crystal	case	method	r(Al–Cl) for the bond made in the reaction [Å]	Mayer bond order of the Al–Cl bond formed in the reaction
an intermediate of the gas-phase ligand exchange IrCl3 + AlI3 → IrCl2I + AlClI2	triplet, with both the old and the new bonds	ωB97X-D3(BJ)	2.18	0.94
the transition state of the gas-phase ligand exchange WH3Cl2 + AlH3 → WH4Cl + AlH2Cl	doublet path, step 1 of 2	ωB97X-D3(BJ)	2.11	1.15
prereaction complex for the ligand exchange TaH2Cl3(g) + AlH3(g) → TaH3Cl2(g) + AlH2Cl(g)	2S+1 = 1	ωB97X-D3(BJ)	3.50	0.00
intermediate formed when Mo(CH3)2Cl2 undergoes gas-phase ligand exchange with Al(CH3)3 to yield Mo(CH3)3Cl and Al(CH3)2Cl	triplet spin state, new bonds formed and old bonds not yet broken	ωB97X-D3(BJ)	2.23	0.69
an intermediate of the gas-phase ligand exchange VCl4 + AlI3 → VCl3I + AlClI2	doublet, with both the old and the new bonds, off the path	ωB97X-D3(BJ)	2.28	0.65